## tetragonal Ir2Mo2Si3Ge [P4mm]
GGA-PBEsol results
atomic volume: 14 Å³ per atom

## CuBeSe2 [I-42d]
BEEF-vdW results
atomic volume: 19 Å³ per atom

## TaRuCoCu [Pmmm]
GGA-PBEsol results
remark: without LO-TO splitting
maximum zone-center phonon frequency (no LO-TO splitting): 270 1/cm

## trigonal Cu2TiN2 [P-3m1]
HSE06 results
B_0: 175 GPa